Simulation summary

- LaGeSe3 (space group P2_1/c), (100) face: r2SCAN+rVV10 surface energy γ 0.50 J m-2
- ZrO2 (space group P42/nmc), (001) surface: r2SCAN meta-GGA surface energy γ 1.39 J m-2; vs lab value: ZrO2 (tetragonal, P42/nmc): mean surface energy = 0.9 J/m² (nanostructure, surface enthalpy, nanocrystalline samples, area from XRD crystallite size, oxide melt solution calorimetry)
- SmNi2Sn2 (space group P4/nmm), (113) face, spin-unpolarized: r2SCAN meta-GGA surface energy γ 1.27 J m-2
- Mn2Pt5Zn (space group Pbam), (031) face: r2SCAN meta-GGA surface energy γ 1.85 J m-2
- Tl2CdBr2Cl2 (space group I4/mmm), (110) face: r2SCAN+rVV10 surface energy γ 0.27 J m-2
- PdAl3 (space group P2_1/m), (12-1) face: r2SCAN meta-GGA surface energy γ 1.06 J m-2
- ZrTi4N (space group C2/c), (111) face: r2SCAN meta-GGA surface energy γ 2.19 J m-2
- SrPd5 (space group P6/mmm), (10-10) surface: DFT-LDA surface energy γ 1.61 J m-2
- AgCu2AsSe4 (space group I-42m), (213) surface: r2SCAN+rVV10 surface energy γ 0.47 J m-2
- Ca7Ga3N2 (space group Cmmm), (001) face: r2SCAN meta-GGA surface energy γ 0.80 J m-2
- CsCl-type LaAg (space group Pm-3m), (211) face: r2SCAN meta-GGA surface energy γ 0.89 J m-2
- UNb2O7 (space group Cmcm), (001) face: r2SCAN meta-GGA surface energy γ 0.76 J m-2